Calculated properties

Formula	Space group	System	Functional	Remark	Result
Si(100)-p(2×2) (clean, buckled dimers)	-	surface Si atom (bonded to 3 Si, and to O of the adsorbate; 0.3 Å below the adsorbate-free surface's top heavy atom) beside reacted CF3COOH (split into C2F3O2 (on Si) and H (on Si)), coverage 0.85 per nm²	r2SCAN on r2SCAN+rVV10 geometries	other products may be lower	Bader charge of Si (ground state) 0.78 e; Bader charge of Si (with the core hole, counting its charge) -0.22 e
α-quartz SiO2	#154	C_Si–S_O complex, charge 0, atom: Si with 3 O at 1.61 to 1.62 Å and 1 S at 2.09 Å, 2.1 Å from the defect	DFT-r2SCAN	-	Bader charge of Si (ground state) 3.11 e; change in the Bader charge of Si (from the perfect crystal) -0.12 e
pristine NiSi(010) in the Pnma setting with b as the smallest lattice parameter	-	surface Si atom (bonded to 4 Ni and Si, and to C of the adsorbate; 0.1 Å above the adsorbate-free surface's top heavy atom; one of 2 alike) beside intact adsorbed hexafluorobutadiene, coverage 0.89 per nm²	r2SCAN on r2SCAN+rVV10 geometries	the thin slab distorts; the surface is metastable, as it has a lower form; at best metastable, as a reacted form is lower	Bader charge of Si (ground state) 0.83 e; Bader charge of Si (with the core hole, counting its charge) -0.06 e
clean CoSi2(111) with the surface stacking sequence Si/Co/Si	-	surface Si atom (bonded to 3 Co and 3 Si, and to C of the adsorbate; 0.1 Å below the adsorbate-free surface's top heavy atom; one of 2 alike) beside intact adsorbed hexafluorobutadiene, coverage 0.91 per nm²	r2SCAN on r2SCAN+rVV10 geometries	at best metastable, as a reacted form is lower	Bader charge of Si (ground state) 0.94 e; Bader charge of Si (with the core hole, counting its charge) -0.10 e
Cl/Si0.5Ge0.5(100)-(2×1) with two Cl per dimer, one on each atom	-	surface Si atom (bonded to Cl and 3 Ge; 2.0 Å below the surface's top heavy atom)	r2SCAN on r2SCAN+rVV10 geometries	one random arrangement of the alloy	Bader charge of Si (ground state) 1.05 e; Bader charge of Si (with the core hole, counting its charge) 0.18 e
4H-SiC	-	B_C center, 4H polytype, charge -1, on the C site with 4 Si at 1.89 Å	DFT-r2SCAN	-	Bader charge of Si (mean over 4 atoms 1.9 Å from the defect's centre) 2.55 e; Bader charge of C (mean over 11 atoms 3.1 Å from the defect's centre) -2.74 e
beta-Si3N4	-	C_Si–V_N complex, charge +3, on the N site with 3 Si at 1.73 Å	DFT-r2SCAN	-	Bader charge of Si (mean over 2 atoms 3.2 Å from the defect's centre, the higher in value of 2 sorts there) 3.08 e; Bader charge of N (one atom 3.3 Å from the defect's centre) -2.30 e; Bader charge of Si (mean over 2 atoms 3.4 Å from the defect's centre) 3.08 e; Bader charge of N (one atom 3.9 Å from the defect's centre) -2.29 e
α-Al2O3 (0001) (hydroxylated, bridging OH: 15.3 nm⁻²)	-	Si atom (in C3H7Cl2Si; bonded to C and 2 Cl, and to O of the surface) of the adsorbed product of the step O-H* + Si(nPr)Cl3 → O-Si(nPr)Cl2* + HCl, coverage 0.73 per nm²	r2SCAN on r2SCAN+rVV10 geometries	the product may have lower forms	Bader charge of Si (ground state) 2.92 e; Bader charge of Si (with the core hole, counting its charge) 2.33 e; adsorbate's gain of Bader electrons with the core hole (which overstates the charge transfer) 0.29